DFT results

Compound	Space group	Case	Theory	Result	measured
Ni₃PdGeSi₃	No. 6	+2% uniaxial strain along [010]	PBEsol	density of states N(E) averaged over approximately E_F ± 0.2 eV 0.325 states/eV per atom	-
ordered Zr₀.₂₅Ti₀.₇₅Si	No. 6	-1% biaxial strain in the (001) plane	r2SCAN	density of states N(E) averaged over approximately E_F ± 0.2 eV 0.282 states/eV per atom; E_strain 3.163 meV per atom; mean in-plane stress (negative in compression) -3.032 GPa	-
Ni₂PtCo	No. 166	-	PBEsol	density of states N(E) averaged over approximately E_F ± 0.2 eV 1.223 states/eV per atom; average Fermi velocity 3.056 10⁵ m/s; degree of spin polarisation around E_F -71.51 %; maximum site-projected spin moment 1.777 Bohr magnetons	-
PtMoS₄	-	two-dimensional (2D) nanosheet	PBE	density of states N(E) averaged over approximately E_F ± 0.2 eV 0.730 states/eV per atom	-
GeSnC2	R3m	-	revPBE	density of states N(E) averaged over approximately E_F ± 0.2 eV 0.061 states/eV per atom	-
hcp Zn	P63/mmc	-	PBEsol	density of states N(E) averaged over approximately E_F ± 0.2 eV 0.184 states/eV per atom; average Fermi velocity 14.35 10⁵ m/s; temperature of fusion (T_fus) 686.3 K	melting point = 419.4 °C (thermodynamic scale)
PtRhMo₂	No. 156	-	PBE	density of states N(E) averaged over approximately E_F ± 0.2 eV 1.077 states/eV per atom	-
NaAsTe2	P4/mbm	at 4.5 GPa	SCAN	density of states N(E) averaged over approximately E_F ± 0.2 eV 0.510 states/eV per atom	-